DFT results

At the r2SCAN+rVV10 with HSE06 band edges level, the AgCuS(010) (Cmcm)/CdS(110) (F-43m) interface shows a valence band offset E_v(AgCuS) − E_v(CdS) of 1.76 eV and a conduction band offset E_c(AgCuS) − E_c(CdS) of 0.78 eV.
According to r2SCAN with HSE06 band edges, ReRu on a-HfO2 (remark: a learned potential made the glass; doubtful) has a p-type Schottky barrier height of 3.522 eV.
At the r2SCAN+rVV10 level, Rh(111) on Zr-terminated SrZrO3(101) (orthorhombic perovskite structure) shows an interfacial distance of 2.12 Å.
At the r2SCAN with HSE06 band edges level, Si(111) contacted by RhSi, with P segregated at the interface (remark: this method failed its lab check) shows an n-type Schottky barrier height of 0.29 eV and a p-type Schottky barrier height of 0.83 eV.
At the r2SCAN+rVV10 level, HfZrO4(10-2) (P2_1) [ferroelectric hafnia (210)] deposited on SnWO4(010) (Pnna) shows a work of separation per unit area of 0.96 J/m², a smallest cross-interface atomic separation of 2.08 Å and an interface dipole potential step ΔV of 0.50 eV.
At the r2SCAN+rVV10 with HSE06 band edges level, HfSeS/WS2 bilayer (remark: this method failed a lab check: barrier for holes) shows a valence band offset E_v(WS2) − E_v(HfSeS) of 0.282 eV.
According to HSE06 with spin–orbit coupling, AlSb/In0.875Al0.125As on GaSb(001) has a conduction band offset E_c(In0.875Al0.125As) − E_c(AlSb) of -1.237 eV, a valence band offset E_v(AlSb) − E_v(In0.875Al0.125As) of 0.230 eV, a theoretical energy gap of AlSb of 1.456 eV and a theoretical energy gap of In0.875Al0.125As of 0.448 eV.
According to r2SCAN+rVV10 with HSE06 band edges, C2/m CoGe(001) on Cmc21 Rb2Se3(010) (remark: this method failed a lab check: a barrier's change between two metals on one substrate) has an n-type Schottky barrier height of 0.28 eV and a p-type Schottky barrier height of 1.27 eV.